Simulation summary

crystal	symmetry	case	method	result
Sr3P3N7	P2/c	neutral P vacancy, site 2f at 0.5 0.13 0.25, P-rich	DFT (r2SCAN)	energy of formation with atoms fixed at their unrelaxed positions 12.09 eV; total moment difference (final − initial) 1 Bohr magnetons
Mg23La6Sb	Fm-3m	neutral vacant Sb site (Va_Sb), in the antimony-rich limit	DFT (r2SCAN)	energy of formation with atoms fixed at their unrelaxed positions 3.67 eV
Eu4LiB3N6	Im-3m	neutral vacant B site (Va_B), in the boron-rich limit	DFT (r2SCAN)	energy of formation with atoms fixed at their unrelaxed positions 5.09 eV; total moment difference (final − initial) -3 Bohr magnetons
Ti4SiC2	Cmcm	neutral vacant Si site (Va_Si), in the silicon-rich limit	DFT (r2SCAN)	energy of formation with atoms fixed at their unrelaxed positions 3.05 eV; total moment difference (final − initial) 0.0 Bohr magnetons
Ba3Si2B6O16	P-1	neutral O vacancy, site 2i at 0.28 0.18 0.37, O-rich	DFT (r2SCAN)	energy of formation with atoms fixed at their unrelaxed positions 6.76 eV; total moment difference (final − initial) 0.0 Bohr magnetons
PdP2O6	Pmna	neutral O vacancy, site 8i at 0.11 0.26 0.83, O-rich	DFT (r2SCAN)	energy of formation with atoms fixed at their unrelaxed positions 4.47 eV; total moment difference (final − initial) 0.0 Bohr magnetons
barium metasilicate	P2_12_12_1	neutral vacant O site (Va_O), under O-rich growth conditions, 4a site at x = 0.18, y = 0.28, z = 0.54	DFT (r2SCAN)	energy of formation with atoms fixed at their unrelaxed positions 6.58 eV; total moment difference (final − initial) 0.0 Bohr magnetons
ZrO2	Pca21	neutral O vacancy, site 4a at 0.23 0.96 0.75, O-rich	DFT (r2SCAN)	energy of formation with atoms fixed at their unrelaxed positions 6.43 eV; total moment difference (final − initial) 0.0 Bohr magnetons
Ru7Sc4Ge6	Im-3m	neutral vacant Ge site (Va_Ge), in the germanium-rich limit	DFT (r2SCAN)	energy of formation with atoms fixed at their unrelaxed positions 3.22 eV
In2BiS4	P4/nnc	neutral vacant S site (Va_S), in the sulfur-rich limit	r2SCAN+rVV10	energy of formation with atoms fixed at their unrelaxed positions 2.87 eV; total moment difference (final − initial) 0.0 Bohr magnetons
Zr3HfO8	P-1	neutral vacant O site (Va_O), 2i site at (0.05, 0.98, 0.38), O-rich conditions	DFT (r2SCAN)	energy of formation with atoms fixed at their unrelaxed positions 6.62 eV; total moment difference (final − initial) 0.0 Bohr magnetons
SrSi2O5	Cmce	neutral vacant Sr site (Va_Sr), in the strontium-rich limit	DFT (r2SCAN)	energy of formation with atoms fixed at their unrelaxed positions 10.70 eV